{"formula": "AlB3N4", "sg": "No. 25", "case": "at 4.5 gigapascals", "xc": "rev-vdW-DF2", "remark": "doubtful", "hole mass (harmonic mean over directions) [m_e]": 1.123}
{"formula": "MgZnO2", "sg": "No. 31", "case": "+3% strain along the [010] axis, no transverse cell relaxation", "xc": "mBJ", "remark": "doubtful", "hole mass (harmonic mean over directions) [m_e]": 1.341}
{"formula": "SnSi2O6", "sg": "C2", "case": "-2.25% biaxial strain in the (001) plane", "xc": "PBEsol", "remark": "doubtful", "hole mass (harmonic mean over directions) [m_e]": 3.175}
{"formula": "In2PO5", "sg": "P-1", "case": "-1% biaxial strain in the (001) plane", "xc": "PBEsol", "remark": "doubtful", "hole mass (harmonic mean over directions) [m_e]": 2.241}
{"formula": "Cd6ZnS7", "sg": "Cm", "case": "+1.12% shear strain between [100] and [010]", "xc": "PBEsol", "hole mass (harmonic mean over directions) [m_e]": 0.297, "energy relative to the unstrained cell [meV/atom]": 0.257, "shear stress [GPa]": 0.305}
{"formula": "Ca2F3Cl", "sg": "No. 160", "xc": "PBE", "remark": "doubtful", "hole mass (harmonic mean over directions) [m_e]": 2.025}
{"formula": "MoW3S8", "sg": "Imm2", "case": "-2% biaxial strain in the (010) plane", "xc": "GFN1-xTB (tight binding)", "remark": "doubtful", "hole mass (harmonic mean over directions) [m_e]": 0.821}
{"formula": "SnO2", "sg": "P6222", "xc": "PBE", "remark": "doubtful", "hole mass (harmonic mean over directions) [m_e]": 6.424}
{"formula": "lanthanum lutetium oxide", "sg": "No. 156", "xc": "PBEsol", "remark": "doubtful", "hole mass (harmonic mean over directions) [m_e]": 1.184}
{"formula": "ZnSiN2", "sg": "P3m1", "xc": "vdW-DF-cx", "hole mass (harmonic mean over directions) [m_e]": 0.611, "shear modulus (Hill average) [GPa]": 97.98, "Young's modulus (Hill average) [GPa]": 248.1, "elastic constant C11 [GPa]": 313.1, "elastic constant C12 [GPa]": 115.9}
{"formula": "1T-hafnium diselenide", "sg": "No. 164", "case": "ε_biax = +1.5% in the (0001) plane", "xc": "r2SCAN+rVV10", "hole mass (harmonic mean over directions) [m_e]": 0.563, "energy relative to the unstrained cell [meV/atom]": 4.950, "mean in-plane stress, positive in tension [GPa]": 2.112}
{"formula": "MgZr2O5", "sg": "Cmcm", "case": "at 5 GPa", "xc": "BLYP", "hole mass (harmonic mean over directions) [m_e]": 1.273}